DFT results

Compound  Symmetry  Method  Result
monoclinic I4 Na1 Sb1  C2/m  diffusion Monte Carlo on cohesion (with LDA's fixed nodes)  DMC cohesive energy 2.22 eV atom⁻¹
NbNi2Se3  P21/m  r²SCAN+DMFT at 600 K with a fixed double counting  percentage of magnetic-ion-derived states at the poorer edge of the DMFT gap Eg, reported as 0 if Eg is zero or set by a wide band 0.00 %
tetragonal Ge1 Li2 Pb1 S4  I-42m  the RPA on the volume (on r²SCAN's orbitals)  RPA equilibrium volume 20.40 A^3/atom
tetragonal Ag3 Ge1 Te4  I-42m  r²SCAN+rVV10  ρ 6.17 g/cm3; decomposition energy (negative if stable) 26 meV per atom; cohesive energy (E_coh) 2.99 eV atom⁻¹; D(EF) 0.59 per eV per atom